Computed values

PBEsol ΔSCF on r2SCAN+rVV10 geometries predicts that a surface Mo atom (bonded to 10 Mo, and to Cl of the adsorbate; level with the adsorbate-free surface's top heavy atom; one of 6 alike) beside the adsorbed product of the step MoOCl4 → MoOCl3* + Cl* on pristine Mo(110) (0.89 nm⁻² coverage) (remark: its lab check passed, but had no case like this; the product may have lower forms) has a core-level Mo 3d5/2 binding energy (from the Fermi level, calibrated to one measured line) of 227.74 eV and a core-level Mo 3d5/2 binding-energy shift (relative to the substrate's own line) of -0.16 eV.